First-principles data

## AuTlBr₄ (C2/m, #12)
r2SCAN+rVV10 results
shortest distance from Au to its first shell of neighbours: 2.451 Å
longest distance from Au to its first shell of neighbours: 2.451 Å

## AgAuCl₄ (silver tetrachloroaurate) (C2/c, #15)
r2SCAN+D3(BJ) results
shortest distance from Au to its first shell of neighbours: 2.306 Å
longest distance from Au to its first shell of neighbours: 2.310 Å